Crystal	Case	Theory	Remark	Relative energy with respect to the wurtzite film [meV per formula unit]
yttrium-doped Al0.67Sc0.33N, hexagonal BN-like polymorph with planarity enforced, 8.33% cation-site doping	clamped to the wurtzite phase's (0001) plane at +2% biaxial strain, one quasi-random Al28Sc16Y4N48 cell	r²SCAN	not checked against measurements	128.3
lanthanum-doped Al0.75Sc0.25N, hexagonal BN-like polymorph with planarity enforced, 8.33% cation-site doping	clamped to the wurtzite phase's (0001) plane at -1% biaxial strain, one quasi-random Al32Sc12La4N48 cell	r2SCAN+rVV10	not checked against measurements	408.5
gadolinium-doped AlN, hexagonal BN-like polymorph with planarity enforced, 33.3% cation-site doping	clamped to the wurtzite phase's (0001) plane at -2% biaxial strain, one quasi-random Al32Gd16N48 cell	LDA	not checked against measurements	464.0
lanthanum-doped GaN, hexagonal BN-like polymorph with planarity enforced, 8.33% cation-site doping	clamped to the wurtzite phase's (0001) plane at +3% biaxial strain, one quasi-random Ga44La4N48 cell	LDA	not checked against measurements	384.9
layered hexagonal (held flat) AlN with Lu on 33.3% of the cation sites	clamped to the wurtzite phase's (0001) plane at +1% biaxial strain, one quasi-random Al32Lu16N48 cell	r2SCAN+rVV10	not checked against measurements	257.2
scandium-doped AlN, hexagonal BN-like polymorph with planarity enforced, 27.1% cation-site doping	clamped to the wurtzite phase's (0001) plane at +1% biaxial strain, one quasi-random Al35Sc13N48 cell	r²SCAN	not checked against measurements	216.9
magnesium-doped ZnO, hexagonal BN-like polymorph with planarity enforced, 33.3% cation-site doping	clamped to the wurtzite phase's (0001) plane at -1% biaxial strain, one quasi-random Zn32Mg16O48 cell	r²SCAN	not checked against measurements	261.8
magnesium-doped ZnO, hexagonal BN-like polymorph with planarity enforced, 66.7% cation-site doping	clamped to the wurtzite phase's (0001) plane at +1% biaxial strain, one quasi-random Mg32Zn16O48 cell	r²SCAN	not checked against measurements	88.8
gadolinium-doped AlN, hexagonal BN-like polymorph with planarity enforced, 16.7% cation-site doping	clamped to the wurtzite phase's (0001) plane at 0% biaxial strain, one quasi-random Al40Gd8N48 cell	r2SCAN+rVV10	not checked against measurements	429.9
layered hexagonal (held flat) GaN with Sc on 8.33% of the cation sites	clamped to the wurtzite phase's (0001) plane at +1% biaxial strain, one quasi-random Ga44Sc4N48 cell	r²SCAN	not checked against measurements	460.5
layered hexagonal (held flat) AlN with Sc on 33.3% of the cation sites	clamped to the wurtzite phase's (0001) plane at +1% biaxial strain, one quasi-random Al32Sc16N48 cell	r2SCAN+rVV10	not checked against measurements	166.8
boron-doped GaN, hexagonal BN-like polymorph with planarity enforced, 8.33% cation-site doping	clamped to the wurtzite phase's (0001) plane at +2% biaxial strain, one quasi-random Ga44B4N48 cell	GGA-PBEsol	not checked against measurements	402.9
lanthanum-doped Al0.75Sc0.25N, hexagonal BN-like polymorph with planarity enforced, 16.7% cation-site doping	clamped to the wurtzite phase's (0001) plane at 0% biaxial strain, one quasi-random Al28Sc12La8N48 cell	r2SCAN+rVV10	not checked against measurements	308.3
lanthanum-doped GaN, hexagonal BN-like polymorph with planarity enforced, 16.7% cation-site doping	clamped to the wurtzite phase's (0001) plane at -3% biaxial strain, one quasi-random Ga40La8N48 cell	r²SCAN	not checked against measurements	409.3
lutetium-doped AlN, hexagonal BN-like polymorph with planarity enforced, 8.33% cation-site doping	clamped to the wurtzite phase's (0001) plane at -2% biaxial strain, one quasi-random Al44Lu4N48 cell	r²SCAN	not checked against measurements	569.1
layered hexagonal (held flat) AlN with B on 8.33% of the cation sites	clamped to the wurtzite phase's (0001) plane at +2% biaxial strain, one quasi-random Al44B4N48 cell	GGA-PBEsol	not checked against measurements	261.6